Computed values

1. CaCeH6Re (space group No. 216): r²SCAN other spins edge below the valence band top 0.95 eV, other spins edge above the conduction band bottom 0.29 eV